DFT results

ScGa$_{3}$Se$_{4}$Te$_{2}$ (C2) by PET-OMAD-S (machine-learned potential) => ω$_{max}$(Γ) of the simulation cell 238.8 cm⁻¹